We ran r2SCAN molecular dynamics on the recoil ejection of CuCl from the surface of initially clean Cu(100) with 7.9 Cl atoms added per nm² (outward-normal kick to the whole CuCl group incl. shared ligands, 8 Cu-Cu, 1 Cu-Cl and 3 Cl-Cu bonds to the surface, Cu 1.66 Å below the highest atom, 1.01 nm² cell, 0 K) (remark: not checked against measurements) and found that its estimated kinetic energy of outward center-of-mass motion of escaped CuCl for a recoil of 6.533 eV is 0.51 eV and its estimated kinetic energy of outward center-of-mass motion of escaped CuCl for a recoil of 6.673 eV is 0.85 eV.